AgCu₃Al₁₂ [Fmmm], gold dopant on a copper site (next to 4 Ag and 8 Al), sublattice concentration 1/6 / r2SCAN meta-GGA / substitution energy: -0.3 eV
lithium oxide [Fm3̄m], arsenic dopant on an oxygen site, sublattice concentration 1/16 / WC (remark: doubtful: it includes the strain energy of another functional's geometry) / substitution energy: 7.8 eV
germanium disulfide [P4₂/nmc], cadmium dopant on a germanium site, sublattice concentration 1/8 / HSE06+D3(BJ) (remark: doubtful: it includes the strain energy of another functional's geometry) / substitution energy: 2.9 eV
Ti3Fe4P4 [Immm], V substituting for Ti (6-fold site), 1 in 9 / r2SCAN meta-GGA / substitution energy: 1.3 eV
BaYMn₄P₄ [P4/mmm], antimony dopant on a phosphorus site (4-fold site), sublattice concentration 1/16 / PET-OMat-S (machine-learned potential) / substitution energy: 1.6 eV
Ti3IrRh2 [P4/mmm], Mn substituting for Ti (next to 4 Ir, 4 Rh and 4 Ti), 1 in 12 / MACE-MPA-0 (machine-learned potential) / substitution energy: 0.8 eV
red lead [Pbam], bromine dopant on a lead site (site 2 of 2), sublattice concentration 1/12 / PET-OMat-S (machine-learned potential) / substitution energy: 3.2 eV
CaSnF₆ [Fm3̄m], silicon dopant on a tin site, sublattice concentration 1/4 / BEEF-vdW (remark: doubtful: it includes the strain energy of another functional's geometry) / substitution energy: -2.9 eV
cubic barium disilicide, calcium dopant on a barium site, sublattice concentration 1/16 / PET-OMat-S+D3(BJ) (machine-learned potential) / substitution energy: 0.1 eV
La₅B₂N₄O₂ [P1̄], fluorine dopant on an oxygen site, sublattice concentration 1/4 / DFT (PBEsol) / substitution energy: 0.5 eV
Ta₂NbMo₂S₁₀ [P1], nitrogen dopant on a sulfur site (site 5 of 10), sublattice concentration 1/20 / HSE06+D3(BJ) / substitution energy: 1.9 eV
CrB-type tantalum monoboride, titanium dopant on a tantalum site, sublattice concentration 1/14 / SevenNet-l3i5 (machine-learned potential) / substitution energy: -0.3 eV
In7Sn5 [Pmm2], Cd substituting for Sn (next to 6 In and 6 Sn), 1 in 15 / SG4 (remark: doubtful: it includes the strain energy of another functional's geometry) / substitution energy: 0.2 eV
Na₄RuH₆ [R3̄c], rhenium dopant on a ruthenium site, sublattice concentration 1/4 / r2SCAN meta-GGA (remark: doubtful: the run may have ended in a false, metastable or unconverged electronic or spin state) / substitution energy: 2.2 eV
Sr₃SiO [Pnma], arsenic dopant on a silicon site, sublattice concentration 1/8 / PET-OMat-S (machine-learned potential) / substitution energy: -1.5 eV
Y₂PtNiC [P4/mmm], palladium dopant on a nickel site, sublattice concentration 1/6 / DFT (PBEsol) / substitution energy: 0.3 eV
Mg2Sc3Pd3 [P63/mcm], Ti substituting for Sc, 1 in 12 / r2SCAN+SOC (remark: doubtful: it includes the strain energy of another functional's geometry) / substitution energy: 0.9 eV
Ta2W2SSe7 [P3m1], Bi substituting for Se (site 3 of 7), 1 in 21 / rVV10 / substitution energy: 2.3 eV
SnPt₃S₅Te₃ [P1], phosphorus dopant on a tellurium site (site 3 of 3), sublattice concentration 1/6 / MACE-MPA-0 (machine-learned potential) (remark: doubtful: it includes the strain energy of another functional's geometry) / substitution energy: 0.4 eV
BaY2O4 [Fd-3m], Ca substituting for Ba, 1 in 8 / PET-OMat-S (machine-learned potential) / substitution energy: -0.6 eV
ZrAu [P4/nmm], silver dopant on a gold site, sublattice concentration 1/16 / MACE-MPA-0 (machine-learned potential) / substitution energy: 0.7 eV
Cd4ZnSeTe4 [I-4m2], In substituting for Cd (next to 4 Te), 1 in 20 / DFT (PBEsol) (remark: doubtful) / substitution energy: 0.8 eV
Mg₈LaZn₄ [C2/m], lithium dopant on a magnesium site (12-fold site), sublattice concentration 1/16 / DFT (PBEsol) / substitution energy: -0.1 eV
Pb3SSeTe [P3m1], Bi substituting for Se (site 2 of 2), 1 in 6 / r2SCAN+rVV10 (remark: doubtful) / substitution energy: 2.2 eV